When rhombohedral Br3GeIn(10-10) [R-3] (8.4 Å film) is calculated with DFT-HSE06, the VBM depth below vacuum is 5.92 eV.
When Mg2Zn3S2O3 [P1] is calculated with DFT-r2SCAN, the atomic volume is 14.8 Å³ per atom.
When SnGeO3 [R-3] is calculated with rVV10, the atomic volume is 15.3 Å³ per atom.
When a neutral Zn-on-Ti antisite in TiCoNiZn [F-43m] (32-atom cell) is calculated with MS-PBEl, the electronic DOS in a window of about ±0.4 eV centered on the Fermi energy is 0.695 states/eV per atom.
When Re substituting for Bi in Bi2Ge3O9 [P63/m] (1 in 4) is calculated with DFT-HSE06, the computed width of the largest electronic gap close to EF is 1.998 eV, the computed HOMO-LUMO gap is 1.998 eV and the net μ_spin per cell is 2 μ_B.
When trigonal Co2Fe2NiPt [P-3m1] is calculated with DFT-HSE06, the total magnetic moment per atom is 1.86 Bohr magnetons per atom.
We ran DFT-PBEsol on monoclinic Ni2Pt [C2/m] and found that its electronic DOS in a window of about ±0.2 eV centered on the Fermi energy is 1.562 states/eV per atom, its near-EF spin polarization is -62.02 % and its largest local spin magnetic moment μ_spin is 0.704 μ_B.
We ran SevenNet-l3i5 (machine-learned potential) on Cu4ZnCdO8 [F-43m] and found that its VRH shear modulus G is 24.94 GPa, its Young's modulus (Voigt–Reuss–Hill average) is 70.65 GPa, its ω_max(Γ) of the simulation cell is 601.3 cm⁻¹, its energy relative to the composition-weighted average of Cu2ZnO4 and Cu2CdO4 in their Fd-3m forms is 11.73 meV per atom, its Poisson's ratio (Hill) is 0.416 and its speed of sound (longitudinal, polycrystalline) is 5.419 km s⁻¹.
When the (100) surface of LaFe2AlO6 [Imm2] (11.1 Å film) is calculated with DFT-HSE06, the computed bandgap is 2.23 eV.
When monoclinic Sc3Te4(110) [C2/m] (3.9 Å film) is calculated with DFT-r2SCAN, the surface energy γ is 0.51 J m-2.
We ran DFT-PBEsol on monoclinic Al3Si2Y2(001) [C2/m] (12.9 Å film) and found that its work function Φ is 3.80 eV.
We ran HSEsol on the O_i[0] defect in tetragonal AlCoTa4 [P4/mcc] (24-atom cell) and found that its electronic DOS in a window of about ±0.4 eV centered on the Fermi energy is 0.554 states/eV per atom.
We ran optPBE-vdW on the Cl_S defect (site 1 of 2) in a sheet of I2S2Ti (1 in 12) and found that its net μ_spin per cell is 1 μ_B and its largest local spin magnetic moment μ_spin is 0.326 μ_B.
We ran DFT-r2SCAN on monoclinic CrF5Sr [C2/c] and found that its computed width of the largest electronic gap close to EF is 2.298 eV and its computed HOMO-LUMO gap is 2.298 eV.
We ran DFT-r2SCAN on the Sn_As defect in tetragonal AsCaPPd2 [I4mm] (1 in 9) and found that its lattice parameter a is 4.234 Å, its lattice parameter c is 10.03 Å, its mean dopant–neighbour distance over the 5 closest atoms is 2.617 Å and its atomic volume change ΔΩ/Ω0 is 1.163 %.
When tetragonal GaIr4Sc5 [P4/mmm] is calculated with PET-OMAD-S (machine-learned potential) (remark: without LO-TO splitting), the highest optical phonon frequency at Γ is 328 cm⁻¹.
When the V_Cl[0] defect (site 1 of 3) in a sheet of AgCl3Co (20-atom cell) is calculated with DFT-r2SCAN (remark: not the ground state; doubtful), the EA is 5.07 eV.
We ran r2SCAN+rVV10 on hexagonal Fe2Mg(10-10) [P63/mmc] (8.3 Å film) and found that its surface energy γ is 1.63 J m-2.
We ran LAK on a neutral H interstitial in orthorhombic Sr2Si [Pnma] (24-atom cell, Sr-rich) (remark: doubtful: it includes the strain energy of another functional's geometry) and found that its formation energy is 0.44 eV.
When tetragonal As2MgPd5Y [P4/mmm] is calculated with DFT-r2SCAN, the computed bandgap is 0.00 eV.
When a two-dimensional (2D) nanosheet of orthorhombic HfS4Sn [Pmc21] (2 layers) is calculated with r2SCAN+D3(BJ), the computed bandgap is 0.69 eV.
When rhombohedral HfPd4Sc3(11-20) [R-3m] (11.6 Å film) is calculated with HISS, the computed bandgap is 0.00 eV.
We ran DFT-HSE06 on PbCl2-type Cl2Eu(010) (4.4 Å film) and found that its VBM depth below vacuum is 5.50 eV.
We ran DFT-HSE06 on La2CoAlO6 [R-3] and found that its atomic volume is 10.8 Å³ per atom.